compound  symmetry  functional  absorption of a small sphere in water (400 to 700 nm) [μm²/μm³]  absorption of a small sphere in water (700 to 1350 nm) [μm²/μm³]
Zn3MgCa3  C2/m  r²SCAN  38  3.3
GaCoLa3  C2/m  r²SCAN  14  4.8
WScB3  Cmcm  r²SCAN  14  5.0
HfGa2  Imma  r²SCAN  10  4.0
Ta6S  P-1  r²SCAN  11  3.7
V5NbC3  C2/m  r²SCAN  13  4.9
Al4AuBa2Ge3  P-4m2  r²SCAN  14  4.7
RhGeSb  P21/c  r²SCAN  11  7.3